With r2SCAN, we obtain for CaLaPd₂Cu₂ (P3̄m1) a magnitude of the La quadrupole coupling constant of 20.0 MHz, a highest La NQR frequency of 4.30 MHz, a V_zz(Pd) of 6.54 ×10²¹ V/m², a Pd quadrupolar asymmetry parameter η_Q of 0.00, a magnitude of the Pd quadrupole coupling constant of 104 MHz and a highest Pd NQR frequency of 31.3 MHz.
With r2SCAN, we obtain for TaCo4Cu (F-43m) a density of states at the Fermi energy including spin-orbit interaction of 1.05 per eV per atom and a cohesive energy including spin-orbit coupling of 4.99 eV/atom.
Calculations on Sr₂GdRuO₆ (I4/m) with r2SCAN yield a heat of formation of -2.67 eV/atom.
Calculations on Ti₉Zn₂Al (P4/mmm) with r2SCAN yield an orbital-resolved DOS at E_F for Ti 3d (eV⁻¹ per Ti atom) of 1.14, an orbital-resolved DOS at E_F for Zn 3d (eV⁻¹ per Zn atom) of 0.020 and an orbital-resolved DOS at E_F for Al 3p (eV⁻¹ per Al atom) of 0.10.
Calculations on Ba₃SiBr₂ (Immm) with HSE06 yield a calculated lowest direct bandgap of 0.27 eV, a calculated SOC-corrected band gap of 0.21 eV and a calculated SOC-corrected minimum direct gap of 0.27 eV.
With r2SCAN, we obtain for CrPd₁₄Sn (P4/mmm) a D(E_F) of 1.26 per eV per atom.
With r2SCAN+rVV10, we obtain for Tl₂Sn₂S₅ (C2/c) a mean net atomic charge of Tl from Bader analysis of 0.64 e, a mean net atomic charge of Sn from Bader analysis of 1.62 e and a mean net atomic charge of S from Bader analysis of -0.90 e.
Calculations on SrYZn10 (Pmmm) with r2SCAN yield a heat of formation of -0.29 eV/atom.
Calculations on Pd₈PtIn₂ (C2/m) with r2SCAN yield a mean net atomic charge of Pd from Bader analysis of -0.17 e, a mean net atomic charge of Pt from Bader analysis of -0.27 e and a mean net atomic charge of In from Bader analysis of 0.81 e.
With r2SCAN, we obtain for KAsH₂ (Pmmn) a mean net atomic charge of K from Bader analysis of 0.82 e, a mean net atomic charge of As from Bader analysis of -0.17 e and a mean net atomic charge of H from Bader analysis of -0.32 e.
Calculations on Y₂HfO₅ (P2₁/c) with r2SCAN shifted to the HSE06 gap yield a photon energy at which the direct absorption coefficient reaches 1 μm⁻¹ of 6.06 eV, a calculated absorption onset relative to the band gap of 0.30 eV, a photon energy at which the direct absorption coefficient reaches 10 μm⁻¹ of 6.57 eV, a direct-transition absorption coefficient α(589 nm) of 0.00 per μm and a photovoltaic efficiency limit of a 0.5 μm film from direct optical transitions of 0.0 %.
Calculations on K₃Na₂InBr₆ (C2/m) with r2SCAN + spin-orbit coupling yield a r2SCAN band gap with spin-orbit coupling of 3.33 eV.
With r2SCAN, we obtain for BaCaSi (P4/nmm) a B/G of 1.81, a longitudinal sound velocity of 4.07 km s⁻¹, a transverse acoustic velocity of 2.30 km s⁻¹, a Debye-averaged speed of sound of 2.56 km s⁻¹, a θ_Debye of 235 K and a minimum lattice thermal conductivity of 0.46 W m-1 K-1.
Calculations on TiTaGaC (P6̄m2) with r2SCAN yield an unscreened Drude plasma energy of 3.30 eV, a lowest principal unscreened plasma frequency of 2.57 eV, a position of the lowest plasmon resonance of 20.17 eV, a fraction of incident sunlight absorbed by an opaque specimen of 47 %, a VLT (10 nm film) of 27 % and a hyperbolic spectral bandwidth Δ(ħω) of 0.00 eV.
Calculations on C₈H₈O₃S (P2₁/c) with r2SCAN+rVV10 yield a mean atomic volume of 9.6 A^3/atom.
Calculations on BaSrZn₂Bi₄ (I4mm) with r2SCAN+rVV10 yield an unscreened Drude plasma energy of 3.80 eV, a lowest principal unscreened plasma frequency of 0.63 eV, a position of the lowest plasmon resonance of 11.48 eV, a fraction of incident sunlight absorbed by an opaque specimen of 49 %, a VLT (10 nm film) of 32 % and a hyperbolic spectral bandwidth Δ(ħω) of 1.08 eV.
Calculations on CaHg₂ (P6/mmm) with r2SCAN yield a nearest-neighbour spacing d(Hg–Hg) of 2.85 angstrom and a nearest-neighbour Ca–Hg distance of 3.37 angstrom.
Calculations on TlMgSbCl₆ (P312) with r2SCAN+rVV10 yield a heat of formation of -1.47 eV/atom.
With r2SCAN, we obtain for Ni4AuZn5 (P4/mmm) a 450 nm reflectance of 39 %, a 550 nm reflectance of 55 %, a 633 nm reflectance of 63 % and a 650 nm reflectance of 65 %.
With r2SCAN, we obtain for Cs₂NaPrF₆ (Fm3̄m) an electron effective mass m_n* (density of states) of 0.47 m0, an effective density of states for electrons at T = 300 K of 8e+18 cm⁻³, an energy of the next conduction band above the lowest one of 0.53 eV, an effective hole mass of 26 m0, a density-of-states mass m_d* for holes of 44 m0 and an effective density of states at the valence band edge at 300 K of 7.3e+21 cm⁻³.
With r2SCAN, we obtain for NaCuZrS₃ (Cmcm) a B_0 of 47 GPa.
With r2SCAN, we obtain for CaNi₄B (P6/mmm) a hyperbolic spectral bandwidth Δ(ħω) of 0.00 eV and a ⟨ε_2^inter⟩ (800–2500 nm) of 41.
Calculations on Sr₂Au₄Zn₃Sn (P4̄m2) with r2SCAN yield an ε_1 at 633 nm of -15 and an imaginary part of the relative permittivity at 633 nm of 19.
With r2SCAN, we obtain for V₂IrN (R3̄m) a mean net atomic charge of V from Bader analysis of 1.38 e, a mean net atomic charge of Ir from Bader analysis of -1.03 e and a mean net atomic charge of N from Bader analysis of -1.73 e.